Computed values

amorphous Ga-Zn-O with Ga:Zn = 5:1, O atom (bonded to 3 Ga and 1 Zn; 3.73 Å from the defect) at interstitial H (charge +1; as a hydroxyl; nearest metals Ga at 2.3 Å, Ga at 2.5 Å, Zn at 2.6 Å, Ga at 2.6 Å and Zn at 3.1 Å)
functional: HSE06 on r2SCAN geometries
remark: such values missed their lab check; a learned potential made the glass
¹⁷O NMR quadrupolar coupling parameter C_Q: 2.45 MHz

amorphous In-Zn-O with In:Zn = 2:1, O atom (bonded to 3 In and 1 Zn; 3.53 Å from the defect) at interstitial H (charge -1; as a hydroxyl; nearest metals Zn at 2.3 Å, Zn at 2.4 Å, Zn at 2.7 Å, In at 2.7 Å and In at 3.0 Å)
functional: r²SCAN
remark: not checked against measurements; a learned potential made the glass; it may ionize in a larger cell; metals trap two of the electrons, and in HSE06 such forms are almost never as stable as charge +1; without the cell's charged background, about 0.2 eV higher per unit of positive charge; with the core hole its sign may differ
initial-state contribution to the O 1s binding energy shift from the average over O atoms in the defect-free film: 0.54 eV
O 1s binding energy shift without final-state effects, relative to the same atom in the absence of the defect: 0.31 eV

pseudomorphic Pd_2ML/Cu(100) surface
functional: RPBE
remark: the added element's arrangement is assumed
E_vac − E_F: 5.02 eV

GaN:Lu (33.3 cat%), layered hexagonal structure with the layers fixed flat, epitaxially strained to the (0001) plane of the wurtzite phase at +1% biaxial strain, single Ga32Lu16N48 SQS
functional: r2SCAN+rVV10
cell volume per cation: 24.48 Å3
axial ratio: 1.450
σ_in-plane, mean (+ tensile, − compressive): -12.6 GPa

amorphous Ga-Zn oxide (Ga:Zn = 2:1), Ga atom (bonded to 4 O at 1.85 to 1.93 Å), defect-free, quenched sample 4
functional: HSE06 on r2SCAN geometries
remark: such values missed their lab check; a learned potential made the glass
C_Q(⁷¹Ga): 14.0 MHz

H interstitial in 3:1:2 (In:W:Zn) amorphous In-W-Zn oxide, mean of the values at the individual sites
functional: HSE06 (relaxed in HSE06) + transition-state theory with r2SCAN prefactors
remark: a learned potential made the glass; not checked against measurements; in r2SCAN it would probably ionise first at some sites
log10(rate/s⁻¹) at T = 100 °C, metal-bound H hopping to another metal by the lowest-barrier path, charge -1: 1.1
log10(rate/s⁻¹) at T = 250 °C, metal-bound H hopping to another metal by the lowest-barrier path, charge -1: 4.5
log10(rate/s⁻¹) at T = 400 °C, metal-bound H hopping to another metal by the lowest-barrier path, charge -1: 6.4

β-Ga2O3, clean (010) surface, ordered monolayer of the alcohol C8H18O (R-OH → RO* + H*, R = octyl, H* on a surface anion)
functional: optB88-vdW on rev-vdW-DF2 geometries
remark: this kind of calculation missed its lab check; at one density or more, includes a rearrangement of the surface
coverage Γ of lowest E per molecule (tested at 1.46, 2.91 and 4.37): 1.46 molecules/nm²

α-cristobalite SiO2(101) slab bearing 4.9 single silanols (≡Si-OH) per square nanometer of surface, band of the symmetric C-H stretch of CH3 bonded to Si (3 modes per cell) at the reacting site after the step Hf-O-H* + SiMe3(NMe2) → Hf-O-SiMe3* + HNMe2 (earlier: HfCl4 binds at O-H and loses Cl as HCl, then H2O replaces the grafted group's Cl with OH, releasing HCl (three times)), supercell cross-section 1.6 nm²
functional: rev-vdW-DF2
remark: such values missed their lab check in r2SCAN+rVV10; another conformer than in r2SCAN+rVV10; the product may have lower forms
intensity-weighted average harmonic wavenumber: 2935 cm^-1

Si0.5Ge0.5(100)-(2×1), with one H on each dimer atom, then modified (H replaced by F: 4.9 per nm²), recoil ejection of F from the surface, kick along the outward normal to the F atom, which has 1 F-Si bond to the surface and is outermost, 1.22 nm² cell at 0 K, one trajectory after a recoil of 5.167 eV, the departing fragment being the kicked atoms with any ligands that hung on them, less any that have broken away
functional: r2SCAN molecular dynamics
remark: may be off, as the trajectory didn't conserve energy well
restoring force on the departing fragment at 7.72 fs: 3.69 eV/Å
restoring force on the departing fragment at 16.59 fs: 4.20 eV/Å
restoring force on the departing fragment at 48.09 fs: -8.57 eV/Å
restoring force on the departing fragment at 67.59 fs: 3.89 eV/Å
restoring force on the departing fragment at 193.59 fs: 2.61 eV/Å

gaseous GeMe3(OSiMe3), name: trimethyl(trimethylsiloxy)germane
functional: G0W0@ωB97X-D3(BJ)//ωB97X-D3(BJ)
ionization energy of occupied level 1, counted from the highest, degenerate levels grouped: 9.9 eV
ionization energy of occupied level 2, counted from the highest, degenerate levels grouped: 10.1 eV
ionization energy of occupied level 3, counted from the highest, degenerate levels grouped: 10.7 eV
ionization energy of occupied level 4, counted from the highest, degenerate levels grouped: 12.2 eV
ionization energy of occupied level 5, counted from the highest, degenerate levels grouped: 12.5 eV
ionization energy of occupied level 6, counted from the highest, degenerate levels grouped: 13.5 eV

the aqueous cleavage of the Si-N bond of Si(NH2)2(OH)-NH2 (a cluster model of silicon nitride) by HF with H3PO4, 3 further explicit waters, etchant at 1 mol/L, its parts already together, associative path
functional: PBE0-D3(BJ)/SMD//B3LYP-D4
remark: this method missed its lab check; in ωB97M-V/SMD it lies below a neighboring minimum, so is no barrier from that side
TS2 free energy vs. free reactants (2 H transfers, 25 °C): -41.5 kJ/mol
free energy of the H-transfer transition state TS3 relative to the isolated reactants at 25 °C: -85.5 kJ/mol
free energy of TS5 (2 H transfers) relative to isolated reactants at 25 °C: -106.2 kJ/mol

product complex for the gas-phase ligand-exchange reaction TaF5 + GeH4 → TaHF4 + GeH3F, spin singlet
functional: ωB97X-D3(BJ)
Ge–F separation for the bond created by the reaction: 1.81 angstrom
Mayer bond order of the Ge–F bond formed in the reaction: 0.68

gas-phase dissociative ionization e⁻ + SeMePh → SeMe + Ph⁺ + 2 e⁻
functional: CCSD(T)//ωB97X-D3(BJ)
remark: not checked against measurements
thermochemical onset at 0 K: 11.41 eV

(0001) surface of AlN with three fluorine atoms for every four outermost aluminum atoms, O atom (bonded to Mo, and to Al of the surface; one of 2 alike) of intact adsorbed MoO2Cl2, adsorbed at an areal density of 1.00/nm²
functional: r2SCAN+rVV10
remark: the slab has an unscreened polarization field; a bond of the surface opens
d_O-Mo: 1.74 angstrom
adsorbate–substrate bond distance d(O–Al): 1.87 angstrom
z coordinate relative to the highest non-hydrogen atom of the slab without adsorbate: 0.1 angstrom

amorphous In-Ga oxide (In:Ga = 2:1), O atom (neighbours In at 2.14 Å (which has 5 O), In at 2.20 Å (5 O), In at 2.25 Å (4 O), In at 2.40 Å (6 O); 2.35 Å from the defect) at an O vacancy holding one H (charge -1; as H on metal; the missing O was bonded to 2 In and 1 Ga; nearest metals Ga at 1.5 Å, In at 2.0 Å, In at 2.6 Å, In at 3.2 Å and Ga at 3.2 Å)
functional: r²SCAN
remark: not checked against measurements; a learned potential made the glass; it may ionize in a larger cell; metals trap two of the electrons, and in HSE06 such forms are almost never as stable as charge +1; without the cell's charged background, about 0.2 eV higher per unit of positive charge; with the core hole its sign may differ
initial-state contribution to the O 1s binding energy shift from the average over O atoms in the defect-free film: 0.57 eV
O 1s binding energy shift without final-state effects, relative to the same atom in the absence of the defect: 0.36 eV

fluorinated monoclinic HfO2(-111), with 18.3 F per nm², surface Hf atom (bonded to 4 O and 4 F; 2.4 Å below the adsorbate-free surface's top heavy atom; one of 3 alike) beside intact adsorbed Ta(NMe2)5, coverage 0.76 per nm²
functional: r2SCAN ΔSCF on r2SCAN+rVV10 geometries
remark: its lab check passed, but had no case like this; the surface is metastable, as it has a lower form; a bond of the surface opens; less sure for a transition metal in a compound
Hf 4f7/2 CLS in the initial-state approximation, relative to the substrate peak: 0.63 eV

amorphous In-Zn-O with In:Zn = 5:1, In atom (bonded to 6 O; 3.58 Å from the defect) at an O vacancy (charge 0; the missing O was bonded to 3 In; nearest metals In at 1.8 Å, In at 1.9 Å, In at 2.2 Å, Zn at 3.4 Å and Zn at 3.5 Å)
functional: r²SCAN
remark: not checked against measurements; a learned potential made the glass; it may ionize in a larger cell; includes a lasting rearrangement of the glass; with the core hole its sign may differ
initial-state contribution to the In 1s binding energy shift from the average over In atoms in the defect-free film: -0.01 eV
In 1s binding energy shift without final-state effects, relative to the same atom in the absence of the defect: -0.12 eV

bond-breaking step CH3CH(CH3)OH* → CH3CH(CH3)O* + H* on oxygen-precovered molybdenum (110), 10.7 O nm⁻², cell cross-section 1.12 nm^2
functional: harmonic transition-state theory on optB88-vdW//rev-vdW-DF2
remark: the same calculation in rev-vdW-DF2 missed its lab check on clean surfaces' barriers; the layer has a lower arrangement that the search missed; any barrier to entering the layer is left out; may be too fast, as any rise to the separated fragments isn't counted
log10 γ (reaction probability per gas-phase collision with the surface, no blocking by the layer, 300 °C): 0.0

hydroxylated wurtzite ZnO(10-10) surface with 3.0 terminal OH, 3.0 bridging OH and 3.0 adsorbed H2O per nm², band of the Zn-O stretch of OH2 bonded to Zn (mixed with the antisymmetric Zn-O stretch of OH bonded to three Zn; 4 modes per cell), supercell cross-section 1.3 nm²
functional: GGA-PBEsol
remark: such values missed their lab check in r2SCAN+rVV10
intensity-weighted average harmonic wavenumber: 395 cm^-1

reaction Al(dmap)I2* → Al(dmap)I* + I* on Al/Cu-terminated η2-CuAl(001) (axes b < c < a), dmap: 1-dimethylamino-2-propoxide
functional: rev-vdW-DF2
remark: this method missed its lab check
intrinsic activation energy of the surface step, from the adsorbed reactant: 0.28 eV
E_TS relative to the gas-phase reactant: -2.14 eV

CoCl2* dissociation to CoCl* and Cl* on the Al/Co-terminated CoAl(110) surface at a preadsorbed H coverage of 6.6 nm⁻², cell cross-section 0.91 nm^2
functional: harmonic transition-state theory on RPBE//rev-vdW-DF2
remark: the saddle is mainly another motion than the bond's breaking
log10 of the forward rate coefficient in s⁻¹ at 200 °C: 13.0
log10 of the forward rate coefficient in s⁻¹ at 300 °C: 13.1
log10 of the forward rate coefficient in s⁻¹ at 400 °C: 13.1
log10 of the site-normalized backward rate constant in s⁻¹ at unit coverages, 300 °C: 7.3
log10 γ (reaction probability per gas-phase collision with the surface, no blocking by the layer, 300 °C): 0.0

Ni(CH2CHCH2)2 + SiH3CH3 reaction Ni(CH2CHCH2)2(g) + 2 SiH3CH3(g) → NiSi2(s) + 3 C2H4(g) + C2H2(g) + 4 H2(g)
functional: ωB97M(2) with measured sublimation enthalpies and rev-vdW-DF2's formation energy of the solid
remark: the same calculation in ωB97M-V missed its lab check
change in enthalpy on reaction, ΔH, at 298 K: 3.06 eV

the gas-phase protolysis Al(CH3CH(CH3)O)(CH3)2 + HBr → Al(CH3CH(CH3)O)(CH3)Br + CH4
functional: CCSD(T)//ωB97X-D3(BJ)
remark: the same calculation in ωB97M-V missed its lab check on activation energies; its basis overbinds saddles with such heavy atoms, so the barrier is probably too low
298 K activation enthalpy for the singlet channel measured from the separated-reactant asymptote: 10.1 kJ/mol

HfB2 in P6/mmm, Be migration by the vacancy mechanism, on Hf's site, paired with a vacancy of Hf
functional: r²SCAN
remark: not checked against measurements; activation energies built on it missed their lab check
activation energy for migration within the (001) plane: 4.93 eV
highest transition-state energy among the impurity hops, referenced to the ground-state impurity–vacancy complex: 4.93 eV